Calculated properties

B1 Co6 Sn2(111) slab (space group Fm-3m), 12.9 Å film by PBEsol -> surface energy σ 1.98 J/m^2